Calculated properties

Task: estimate the r²SCAN+D3(BJ) result for C3H5N9 (#2) (under an applied pressure of 1.5 GPa).
Answer: electron effective mass m* 1.96 m0

Task: estimate the rVV10 result for VPt4Se8Te2 (#156).
Answer: bulk modulus 50 GPa

Task: estimate the PET-OMat-S (machine-learned potential) result for Ni2CuAl (#59).
Answer: bulk modulus 167 GPa

Q: What does HSE06 give for YZrTiNi9 (#160)?
A: The cell volume per atom is 13.0 A^3/atom.

Task: estimate the PBEsol result for La8IrRuZn6 (#65) (under an applied pressure of 3 GPa).
Answer: cell volume per atom 23.1 A^3/atom

Q: What does TASK give for B7N4P3 (#119) (under uniaxial strain of +3% in the [100] direction)?
A: The calculated energy band gap is 0.93 eV.

Q: What does CAM-B3LYP give for Rb3KZn2Pb2 (#6) (biaxially strained by -1.5% in the (001) plane)?
A: The calculated energy band gap is 2.53 eV.

Q: What does Hartree-Fock give for Pb2MnZnO2SeS (#156)?
A: The net magnetization is 0.62 Bohr magnetons per atom.

Q: What does r²SCAN+rVV10 give for C19Cr2Fe3O19Sb2 (#2) (under uniaxial strain of -2% in the [010] direction)?
A: The longest C bond length in the first coordination shell is 1.148 angstrom and the average transverse strain is 0.423 %.

Q: What does PBEsol give for Sc2InO (#166) (remark: without LO-TO splitting)?
A: The highest Γ-point phonon frequency is 442 1/cm.

Task: estimate the r²SCAN+D3(BJ) result for SnTe2 (tin ditelluride) (#186) (under uniaxial strain of +3% in the [0001] direction).
Answer: lattice parameter along the a axis 4.129 angstrom, c 13.12 angstrom, density 6.413 g/cm³, average nearest-neighbour interatomic distance 2.958 angstrom, minimum first-shell coordination distance d_min of Sn 2.955 angstrom and longest Sn bond length in the first coordination shell 2.964 angstrom

Q: What does SevenNet-l3i5 (machine-learned potential) give for ZrTi7Au2Ag2 (#107) (biaxially strained by +0.75% in the (001) plane)?
A: The strain energy is 0.255 meV/atom and the mean in-plane normal stress in the tension-positive convention is 0.300 GPa.

Q: What does r2SCAN give for Pb2GeSe4 (#11) (remark: doubtful)?
A: The reciprocal of the direction-averaged inverse hole effective mass is 0.584 m0.

Task: estimate the r²SCAN+D3(BJ) result for C12H10CuN12 (#2) (biaxially strained by +0.75% in the (001) plane).
Answer: lattice parameter along the a axis 6.302 angstrom, cell length b 7.152 angstrom, c 9.142 angstrom, density 1.745 g/cm³, average nearest-neighbour interatomic distance 1.168 angstrom and minimum first-shell coordination distance d_min of H 1.009 angstrom

Task: estimate the r²SCAN+SOC result for V5TaSiC3 (P3m1).
Answer: mean density of states in a window of roughly ±0.2 eV centred on EF 0.613 states/eV per atom, largest local magnetic moment (spin contribution) 0.617 μ_B and largest single-atom μ_orb (magnitude) 0.006 μ_B

Task: estimate the PBEsol result for FeSbO4 (ferric antimonate) (#109) (in the FeBiO4 lattice).
Answer: reflectance at 589 nm 27.89 %, refractive index at 589 nm 2.695, optical extinction coefficient at a wavelength of 589 nm 1.139, refractive index at 193 nm 1.486 and optical extinction coefficient at a wavelength of 193 nm 1.119

Task: estimate the PBEsol result for LuAgS2 (#109) (under an applied pressure of 3 GPa).
Answer: cell volume per atom 19.5 A^3/atom

Task: estimate the HSE06+D3 result for C3H3N7O3 (#2) (biaxially strained by -1.6% in the (100) plane).
Answer: longest H bond length in the first coordination shell 1.090 angstrom and lattice strain Δd/d0 of the (100) planes 0.855 %

Task: estimate the vdW-DF3-opt1 result for Cs2TeCl4I2 (I4/m).
Answer: ΔHf -1.42 eV atom⁻¹

Q: What does MS0 give for BaPtIrSi2 (#119)?
A: The ΔHf is -0.69 eV atom⁻¹.

Task: estimate the PBEsol result for K2PbI4 (Imma).
Answer: density 4.528 g/cm³, average nearest-neighbour interatomic distance 3.296 angstrom, lattice parameter along the a axis 9.558 angstrom, cell length b 13.03 angstrom, c 9.341 angstrom and mean bond length between the K site and its 6 nearest neighbours 3.367 angstrom

Task: estimate the PBEsol result for Cr3Co13 (#38) (remark: doubtful).
Answer: density 9.300 g/cm³, average nearest-neighbour interatomic distance 2.406 angstrom, lattice parameter along the a axis 6.898 angstrom, cell length b 6.892 angstrom, c 6.926 angstrom and mean bond length between the Co site and its 12 nearest neighbours 2.442 angstrom

Task: estimate the PBE0 result for CaSiF6 (calcium fluosilicate) (#148) (under uniaxial strain of +2% in the [0001] direction).
Answer: calculated energy band gap 10.51 eV

Q: What does PBEsol give for Sr2TiNbO6 (#12)?
A: The wavenumber of the lowest-lying optical phonon at the Brillouin zone centre (negative if imaginary) is 34.59 1/cm.